r2SCAN+SOC gives a Ta2Pd3(110) slab in I4/mmm (4.0 Å thin film) an average DOS within approximately ±0.2 eV of the Fermi level of 0.942 states/eV per atom.
HISS predicts that a thin (001)-oriented layer of YPt4Ge (≈14-Å-thick layer with the outermost Y substituted by Sc, indices in the ordered crystal's lattice basis) has an average DOS within approximately ±0.2 eV of the Fermi level of 0.294 states/eV per atom.
mBEEF gives a Mg6PtAg2(10-11) slab in P-3m1 (11.0 Å thin film) an average DOS within approximately ±0.2 eV of the Fermi level of 0.420 states/eV per atom.
optB88-vdW predicts that Rh4PtGa5 in P4/mmm has an average DOS within approximately ±0.2 eV of the Fermi level of 0.371 states/eV per atom.
LDA gives Mg2YAu in Cmcm an average DOS within approximately ±0.2 eV of the Fermi level of 0.632 states/eV per atom.
PBEsol gives a (001) film of LaSn (about 13 Å thick) an average DOS within approximately ±0.2 eV of the Fermi level of 0.860 states/eV per atom.
WC gives HfZr2Rh2NiAl3 in Amm2 an average DOS within approximately ±0.2 eV of the Fermi level of 0.533 states/eV per atom.
HSE06 gives Y3PtPd2In3 in P-62m an average DOS within approximately ±0.2 eV of the Fermi level of 0.616 states/eV per atom.